A surface Ru atom (bonded to 6 Al and 4 Ru, and to Cl and Hf of the adsorbate; 0.2 Å above the adsorbate-free surface's top heavy atom) beside reacted HfCl4 (split into Cl3Hf (on Al and Ru) and Cl (on Al and Ru)) on pristine RuAl(110) (adsorbate coverage of 1.00 per nm²) was studied in r²SCAN ΔSCF on r²SCAN+rVV10 geometries (remark: its lab check passed, but had no case like this; its calibration, in a metal, may not carry over; other products may be lower), where its Ru 3d5/2 core-level binding energy (CLBE, Fermi-level reference, aligned to one measured peak) equals 278.82 eV.

Within RPBE//rev-vdW-DF2, the reaction CH3N* → CH2N* + H* on Mo/N-terminated β-Mo2N(001) (remark: not checked against measurements) is found to have a Δ$_{r}$E for separately adsorbed species of 0.00 eV.

ZrCl$_{4}$ on the α-cristobalite SiO$_{2}$(101) facet with 4.9 F atoms per nm² (intact molecule, surface coverage 0.61 nm^-2) was studied in r²SCAN+rVV10, where its minimum Zr-F distance between adsorbate Zr and surface F equals 2.58 angstrom and its largest Zr-Cl bond length change, adsorbed minus free molecule equals 0.034 angstrom.

Within RPBE, Sb substituting for Si at the coincidence interface of B20 CoSi(001) with O-terminated α-quartz SiO2(0001) (one solute atom per 1.54 nm², matched at 8:7 surface cells, rotated by 0°, SiO2 strained by 2.9% and 1.8%) (remark: the same calculation in r2SCAN missed its lab check; an idealized interface, with no sites tried inside the SiO2; the partner has distorted; the host has moments that may be an artifact; the interface was relaxed in a higher electronic state; the conductor would break within itself first; the fracture surfaces are metastable; the bare oxygen-rich face may have a lower form) is found to have a ΔW$_{sep}$ per solute atom (Rice-Wang), solute on the CoSi fracture surface, negative for embrittlement of -1.69 eV.

Within HSE06, the Mo_Te–V_Te complex with the vacancy across the layer in free-standing monolayer 2H-MoTe$_{2}$ (remark: such values missed their lab check) is found to have an E(2+/1+) - E$_{VBM}$ of -0.46 eV, an E$_{CBM}$ - E(2+/1+) of 2.03 eV, a (+2/+1) charge transition level relative to the vacuum level of -5.67 eV, an E(1+/0) - E$_{VBM}$ of 0.35 eV, an E$_{CBM}$ - E(1+/0) of 1.22 eV and a (+1/0) charge transition level relative to the vacuum level of -4.86 eV.

Within r²SCAN-D4//PBE0-D3(BJ), the gas-phase reaction SiH3(NCO) → SiH2 + HNCO (remark: not checked against measurements) is found to have a ΔH_298K for the reaction of 325.7 kJ mol⁻¹.

Within rev-vdW-DF2, the reaction CH2CHCH2* → CH2CCH2* + H* on Cu(111) is found to have a C-H bond length in the transition state (breaking bond) of 1.91 angstrom, a transition-state imaginary-mode wavenumber with immobile slab atoms, sign dropped of 930 cm^-1, a net Bader charge of the adsorbate at the transition state of -0.47 e and a ZPE correction to E$_{a}$,fwd of -0.22 eV.

Within r2SCAN, an O atom (bonded to 1 In, 1 Ga and 1 Zn; to 1 In and 2 Ga without the defect; 2.22 Å from the defect) at an O vacancy (charge +2; the missing O was bonded to 3 In and 1 Zn; nearest metals Zn at 1.7 Å, In at 2.2 Å, In at 2.3 Å, Ga at 3.1 Å and Ga at 3.3 Å) in amorphous InGaZnO$_{4}$ (a-InGaZnO$_{4}$) (remark: not checked against measurements; a learned potential made the glass; includes a lasting rearrangement of the glass; without the cell's charged background, about 0.2 eV higher per unit of positive charge; with the core hole its sign may differ) is found to have an initial-state ΔBE(O 1s) vs. the O mean in the defect-free film of -0.03 eV and a change in the atom's initial-state O 1s binding energy on introducing the defect of -0.07 eV.

Within CCSD(T)//ωB97X-D3(BJ), the gas-phase ligand exchange Al(CH3)2Cl + SiCl4 → Al(CH3)Cl2 + SiCl3CH3 (remark: not checked against measurements) is found to have a H(TS) − H(separated reactants) at 298 K on the singlet (S = 0) surface of 93.7 kJ mol⁻¹.

Within transition-state theory on ωB97M(2)//PBE0-D3(BJ), the gas-phase reaction Ti(C5Me5)(OMe)3 → Ti(C5Me5)H(OMe)2 + HCHO (remark: not checked against measurements) is found to have a common logarithm of the unimolecular rate coefficient in the high-pressure limit (s⁻¹), 200 °C of -12.9, a common logarithm of the unimolecular rate coefficient in the high-pressure limit (s⁻¹), 300 °C of -8.4 and a common logarithm of the unimolecular rate coefficient in the high-pressure limit (s⁻¹), 400 °C of -5.2.

Within harmonic transition-state theory on RPBE//rev-vdW-DF2, SiH$_{3}$OH* → SiH$_{3}$* + OH* on Si-terminated Mo$_{5}$Si$_{3}$(110) is found to have a log10(k$_{1}$/s⁻¹), forward step, T = 200 °C of -2.0, a log10(k$_{1}$/s⁻¹), forward step, T = 300 °C of 0.6, a log10(k$_{1}$/s⁻¹), forward step, T = 400 °C of 2.3, a log10 of the reverse reaction rate per site in s⁻¹ at unit coverages and 300 °C of -0.6 and a reactive sticking coefficient at 300 °C (log10) of -10.7.

Within HSE06-D3(BJ)//r²SCAN+rVV10, the reaction La* + PMe3(g) → La(PMe3)* at a top La atom (originally bonded to 9 F) on LaF$_{3}$ surface with (0001) orientation (surface area of 1.33 nm² per cell) (remark: not checked against measurements) is found to have a reaction energy of ligand uptake of -1.06 eV.

Ge hopping between interstitial positions in 4H-SiC (path: the lowest for long-range travel within one plane, charge +2) was studied in HSE06 (remark: a rival form or path lies close; not checked against measurements), where its lowest eigenvalue of the saddle-point elastic dipole tensor relative to the orientation-averaged ground state (positive for lattice expansion) equals -3.5 eV, its ΔP$_{2}$ (ΔP$_{1}$ ≤ ΔP$_{2}$ ≤ ΔP$_{3}$), principal values of the saddle-point elastic dipole minus the orientation-averaged ground-state dipole, positive = expansive equals -0.1 eV and its ΔP$_{max}$, largest principal elastic dipole of the transition state after subtracting the orientation-averaged ground-state dipole (positive for dilatation of the crystal) equals 10.6 eV.

Within ωB97M-V//ωB97X-D3(BJ), NH$_{2}$⁻ formation from gaseous SnCl(NH$_{2}$) by electron-induced ion-pair dissociation, leaving SnCl⁺ (remark: not checked against measurements) is found to have a thermochemical threshold at 0 K of 9.73 eV.

Within optB88-vdW//rev-vdW-DF2, the reaction Ru(acac)3* + O* → Ru(CH3C(O)CHC(CH2)O)(acac)2* + OH* on Ru(0001) (acac: acetylacetonate) (remark: this method puts whole depositions too far uphill; an adsorbed state has a lower form, perhaps behind a barrier; close to its periodic image, so may depend on the cell's size) is found to have a Δ$_{r}$E for separately adsorbed species of -0.96 eV.

Within LDA, SmScO$_{3}$ crystallized in a perovskite lattice (SG Pnma, σ$_{ij}$ = 0, pseudocubic a ≤ b ≤ c) (remark: this method missed its lab check) is found to have a length of lattice vector a of 3.919 angstrom, a cell parameter along the b axis of 3.940 angstrom, a unit cell parameter c of 3.940 angstrom and a V$_{f}$.u. of 60.77 Å^3.

Within harmonic transition-state theory on optB88-vdW//rev-vdW-DF2, the surface reaction Al(CH$_{3}$)ClF* → Al(CH$_{3}$)Cl* + F* on the Al-terminated γ-TiAl(110) surface (remark: the same calculation in rev-vdW-DF2 missed its lab check on barriers) is found to have a log10(k$_{1}$/s⁻¹), forward step, T = 200 °C of 7.0, a log10(k$_{1}$/s⁻¹), forward step, T = 300 °C of 8.1, a log10(k$_{1}$/s⁻¹), forward step, T = 400 °C of 8.9, a log10 of the reverse reaction rate per site in s⁻¹ at unit coverages and 300 °C of 11.2 and a reactive sticking coefficient at 300 °C (log10) of 0.0.

Within ωB97M-V//r²SCAN+rVV10, the reaction O-H* + Hf(NEtMe)4 → O-Hf(NEtMe)3* + HNEtMe (Hf(NEtMe)4 = tetrakis(ethylmethylamido)hafnium) at a full inhibitor layer of (dimethylamino)trimethylsilane (bound by SiMe3(NMe2) + H* → SiC3H9* + C2H7N; 2.5 per nm²), less one molecule per cell, on a-HfO$_{2}$ with an OH site density of 6.7 sites/nm² (A = 1.19 nm² per cell) (remark: not checked against measurements; one patch of a glass that a learned potential made) is found to have an E(adsorbed products) − E(separated reactants) of -2.02 eV and a ΔE$_{r}$ for non-interacting reactants going to non-interacting products of -2.21 eV.

Within HSE06 on r²SCAN geometries, an O atom (bonded to 4 Zn; 3.08 Å from the defect) at interstitial H (charge -1; as H on metal; nearest metals Zn at 1.6 Å, Zn at 1.9 Å, In at 2.9 Å, Zn at 3.0 Å and Zn at 3.0 Å) in amorphous In-Zn-O with In:Zn = 1:3 (remark: such values missed their lab check; a learned potential made the glass; usually not the lowest form at this charge; the sign means little, as η is near 1) is found to have a ¹⁷O quadrupolar coupling constant C_Q of -2.35 MHz.

Within DD-RSH-CAM, Zn$_{\mathrm{i}}$ in InP (remark: this charge state isn't settled) is found to have a distance between Zn and its nearest neighbor P in the +2 charge state of 2.49 angstrom.

the gas-phase reaction Mo(OiPr)4 → MoH(OiPr)3 + Me2CO was studied in PBE0-D3(BJ) (remark: not checked against measurements; a ground state's spin is unsure), where its ΔH^‡(298 K), single step equals 115.2 kJ mol⁻¹ and its S$_{TS}$ − S$_{reactants}$ at 298 K and 1 bar, single step equals -11 J/(mol K).

The reaction SiH3Cl(g) → SiH3* + Cl* (dissociative adsorption) at neighbouring atoms of two dimers in one row (bare Si and bare Si) on otherwise H-covered Si(001)-2×1 (2.36 nm² cell) was studied in rev-vdW-DF2//r²SCAN+rVV10 (remark: not checked against measurements), where its adsorption energy before reaction, E(adsorbed) − E(separated) equals -0.32 eV and its reaction energy relative to the separated reactants equals -2.56 eV.

the solution-phase reaction HF + Ga(OH)$_{2}$(SbH$_{2}$)(H$_{2}$O) → GaF(OH)$_{2}$(H$_{2}$O) + SbH$_{3}$ (solvent: water) (pure water as a continuum only, non-dissociated solutes at 1 mol/L) was studied in r²SCAN-D4/SMD//B3LYP-D4 (remark: checked against only a few measurements; the continuum hydrates HF too weakly), where its G(products) − G(reactants) at 25 °C equals -42.1 kJ mol⁻¹.

Within r²SCAN+rVV10, a shorted capacitor of polar (Pca21) Hf0.5Zr0.5O2 (001) between Mo(110) electrodes (8 cation planes thick, ordered alloy, at -1% biaxial strain, bcc Mo strained to fit the film, abrupt single-domain model, polarization counted from cubic fluorite, at the interface that the polarization points away from) (remark: not checked against measurements) is found to have a d$_{int}$ (last cation plane of the film to first plane of the electrode) of 2.80 angstrom, a buckling of the first electrode layer of 0.31 angstrom, a Q$_{Bader}$/A of the electrode's nearer half of 3.00 e/nm², a mean QTAIM charge of the outermost O atoms in the film of -1.24 e and a height of the film's outermost O atom relative to its last cation plane of 1.36 angstrom.

gaseous Mo(CF3)Cl5 was studied in PBE0-D3(BJ), where its Mo-C internuclear separation (center-ligand) equals 2.244 angstrom, its shortest Mo-Cl bond in the coordination sphere of the central atom equals 2.238 angstrom, its maximum centre–ligand Mo–Cl bond distance equals 2.358 angstrom, its partial charge on the central Mo from IAO population analysis equals 1.19 e and its Bader charge of the central Mo atom equals 2.15 e.

rhombohedral Sn$_{4}$P$_{3}$ (space group R-3m, #166) (at the r2SCAN equilibrium geometry) was studied in HSE06, where its G/A (ballistic) across (0001) equals 0.258 ×10¹⁵ S/m², its G/A (ballistic) across (10-10) equals 0.387 ×10¹⁵ S/m², its G/A (ballistic) across (11-20) equals 0.399 ×10¹⁵ S/m² and its G/A (ballistic) across (10-11) equals 0.385 ×10¹⁵ S/m².

w-AlN:La with La at 16.7% of cation sites ((0001) film, +3% biaxial strain, one Al$_{40}$La$_{8}$N$_{48}$ SQS, single-domain) was studied in r²SCAN+rVV10 (remark: not checked against measurements), where its piezoelectric coefficient e$_{33}$ equals 1.69 C m⁻², its piezoelectric coefficient e$_{31}$ equals -0.43 C m⁻², its piezoelectric coefficient e$_{15}$ equals -0.37 C m⁻² and its substrate-clamped piezoelectric coefficient (e$_{31}$,f) equals -1.05 C m⁻².

the reaction cyclo[CH(SiI3)CHCHCHCH]* → cyclo[CH(SiI2)CHCHCHCH]* + I* on Si-terminated NbSi2(10-12) was studied in harmonic transition-state theory on RPBE//rev-vdW-DF2 (remark: the surface itself rearranges; the barrier may be too low, as DFT didn't follow the whole path; the reactant is unbound in this method, so this means little), where its log10(k$_{1}$/s⁻¹), forward step, T = 200 °C equals 6.5, its log10(k$_{1}$/s⁻¹), forward step, T = 300 °C equals 7.7 and its log10(k$_{1}$/s⁻¹), forward step, T = 400 °C equals 8.5.

Si–Si cleavage through H$_{3}$PO$_{4}$-assisted water attack on SiH$_{2}$(SiH$_{3}$)-SiH$_{3}$ (a molecular model of silicon) in aqueous solution (3 additional explicit water molecules, 1 M etchant, direct pathway without adduct formation) was studied in PBE0-D3(BJ)/SMD//B3LYP-D4 (remark: this method missed its lab check; the change with temperature is unreliable), where its per-bond log10 TST rate (rate in s⁻¹) for 1 M etchant at T = 80 °C equals -9.4 and its per-bond log10 TST rate (rate in s⁻¹) for 1 M etchant at T = 160 °C equals -6.9.

Within harmonic transition-state theory on RPBE//rev-vdW-DF2, SiHCl(ads) → SiCl(ads) + H(ads) on NiSi(010) (Ni/Si termination, b < a < c) (remark: the saddle has no imaginary mode on a rigid slab) is found to have a log10(k$_{1}$/s⁻¹), forward step, T = 200 °C of 9.8, a log10(k$_{1}$/s⁻¹), forward step, T = 300 °C of 10.3, a log10(k$_{1}$/s⁻¹), forward step, T = 400 °C of 10.7 and a log10 of the reverse reaction rate per site in s⁻¹ at unit coverages and 300 °C of 7.5.

atomic H adsorbed on TiN(111), with a full layer of NH in the places of the next N (coverage 1.08 per nm²) was studied in r²SCAN+rVV10 (remark: an idealized termination), where its surface deformation energy equals 1.02 eV, its interaction energy of the strained adsorbate and surface in the distortion/interaction analysis equals -3.12 eV, its E$_{c}$^nl contribution to E$_{ads}$ equals -0.04 eV, its adsorption ΔZPE equals 0.31 eV and its top harmonic vibrational wavenumber of the adsorbate equals 3333 cm^-1.

Within harmonic transition-state theory on rev-vdW-DF2, the conversion of adsorbed MoO$_{2}$(CH$_{3}$)F and adsorbed hydrogen into adsorbed MoO$_{2}$F and adsorbed CH$_{4}$ on Mo(110) (remark: this method missed its lab check on barriers; the saddle is only one stage's, and another may be higher; DFT didn't follow the whole path) is found to have a log10 of the forward rate constant in s⁻¹ at 200 °C, per site at unit coverages of 5.5, a log10 of the forward rate constant in s⁻¹ at 300 °C, per site at unit coverages of 7.0, a log10 of the forward rate constant in s⁻¹ at 400 °C, per site at unit coverages of 8.0 and a log10 of the reverse reaction rate per site in s⁻¹ at unit coverages and 300 °C of 5.7.